{"formula": "trigonal Pt3S2Se4", "sg": "P3m1", "case": "Br_Se (site 4 of 4), Br doping level: 3.57%", "xc": "DFT (PBE)", "density of electronic states g(E) within roughly 0.4 eV on either side of the Fermi level [states/eV per atom]": 0.246}
{"formula": "orthorhombic Zr2TiC3", "sg": "Immm", "xc": "PET-OMAD-S (machine-learned potential)", "formation energy per atom [eV per atom]": -0.87}
{"formula": "NiO8Cl2", "sg": "R-3", "case": "sheet, 1 layer", "xc": "LDA+U", "ionization potential [eV]": 8.70}
{"formula": "monoclinic hafnium(IV) silicate", "sg": "C2", "xc": "DFT (PBE)", "average distance between Hf and its 4 nearest neighbours [Å]": 1.943}